Simulation summary

* hexagonal NiPdGe [P$\bar{6}$2m], spin-orbit: if heavy: isotropic Eliashberg theory in r²SCAN superconducting critical temperature T$_c$ (isotropic Migdal–Eliashberg, r2SCAN, with any spin–orbit coupling correction) 0.0 K
* Li5Ba3Cd2 [P4/mbm]: isotropic Eliashberg theory in r²SCAN superconducting critical temperature T$_c$ (isotropic Migdal–Eliashberg, r2SCAN, with any spin–orbit coupling correction) 0.8 K
* tetragonal TiCuAl$_2$ [P4/mmm]: isotropic Eliashberg theory in r²SCAN superconducting critical temperature T$_c$ (isotropic Migdal–Eliashberg, r2SCAN, with any spin–orbit coupling correction) 0.0 K
* LaZn2 [Imma]: isotropic Eliashberg theory in r²SCAN superconducting critical temperature T$_c$ (isotropic Migdal–Eliashberg, r2SCAN, with any spin–orbit coupling correction) 6.1 K
* Er3Pd2CuIn3 [P-62m]: isotropic Eliashberg theory in r²SCAN superconducting critical temperature T$_c$ (isotropic Migdal–Eliashberg, r2SCAN, with any spin–orbit coupling correction) 0.5 K
* tetragonal CaTi$_4$Rh$_5$ [P4/mmm]: isotropic Eliashberg theory in r²SCAN superconducting critical temperature T$_c$ (isotropic Migdal–Eliashberg, r2SCAN, with any spin–orbit coupling correction) 9.3 K
* tetragonal YMgGa$_3$ [I$\bar{4}$m2], spin-orbit: if heavy: isotropic Eliashberg theory in r²SCAN superconducting critical temperature T$_c$ (isotropic Migdal–Eliashberg, r2SCAN, with any spin–orbit coupling correction) 3.7 K
* tetragonal dizirconium silicide [I4/mcm]: isotropic Eliashberg theory in r²SCAN superconducting critical temperature T$_c$ (isotropic Migdal–Eliashberg, r2SCAN, with any spin–orbit coupling correction) 0.0 K
* orthorhombic CaLaGa$_2$ [Amm2]: isotropic Eliashberg theory in r²SCAN superconducting critical temperature T$_c$ (isotropic Migdal–Eliashberg, r2SCAN, with any spin–orbit coupling correction) 0.9 K
* Sc2SiSe [Cmcm]: isotropic Eliashberg theory in r²SCAN superconducting critical temperature T$_c$ (isotropic Migdal–Eliashberg, r2SCAN, with any spin–orbit coupling correction) 0.0 K
* antiperovskite La$_3$InO: isotropic Eliashberg theory in r²SCAN superconducting critical temperature T$_c$ (isotropic Migdal–Eliashberg, r2SCAN, with any spin–orbit coupling correction) 0.0 K
* cubic PdAl$_2$ [Fm$\bar{3}$m]: isotropic Eliashberg theory in r²SCAN superconducting critical temperature T$_c$ (isotropic Migdal–Eliashberg, r2SCAN, with any spin–orbit coupling correction) 0.4 K
* tetragonal Y$_4$ZnS$_3$ [I4/mmm]: isotropic Eliashberg theory in r²SCAN superconducting critical temperature T$_c$ (isotropic Migdal–Eliashberg, r2SCAN, with any spin–orbit coupling correction) 0.0 K
* orthorhombic Nb$_2$CuSi$_2$ [Immm]: isotropic Eliashberg theory in r²SCAN superconducting critical temperature T$_c$ (isotropic Migdal–Eliashberg, r2SCAN, with any spin–orbit coupling correction) 0.2 K
* tetragonal TiMo$_2$B$_2$ [P4/mbm]: isotropic Eliashberg theory in r²SCAN superconducting critical temperature T$_c$ (isotropic Migdal–Eliashberg, r2SCAN, with any spin–orbit coupling correction) 0.0 K
* rhombohedral Sc$_2$InS [R$\bar{3}$m]: isotropic Eliashberg theory in r²SCAN superconducting critical temperature T$_c$ (isotropic Migdal–Eliashberg, r2SCAN, with any spin–orbit coupling correction) 0.0 K